DFT results

When an F atom (bonded to B, and to Hf of the surface; one of 2 alike) of intact adsorbed BF3 on amorphous HfO2 with 6.7 F per nm² (coverage 0.84 per nm²) is calculated with PBEsol ΔSCF on r²SCAN+rVV10 geometries (remark: not checked against measurements; one small patch, and a learned potential made the glass; the surface is metastable, as it has a lower form), the core-level F 1s binding-energy shift (relative to F bonded to B in gaseous BF3) is -2.90 eV.